DFT results

| Crystal | Case | Functional | Average bond distance r(Cd–F) [Å] | Mean Cd–OH bond distance [Å] | Average Cd–OH₂ bond length [Å] | Number of solute–H···OH₂ hydrogen bonds to the outer waters | Total number of HBs accepted from the outer solvating waters |
|---|---|---|---|---|---|---|---|
| [CdF2(OH)(H2O)3]⁻ in aqueous solution | octahedral, singlet | B3LYP-D4/C-PCM with 12 explicit outer waters | 2.268 | 2.246 | 2.403 | 6 | 8 |
| [CdF(OH)(H2O)3] in aqueous solution | trigonal bipyramidal, singlet | B3LYP-D4/C-PCM with 12 explicit outer waters | 2.207 | 2.166 | 2.353 | 7 | 6 |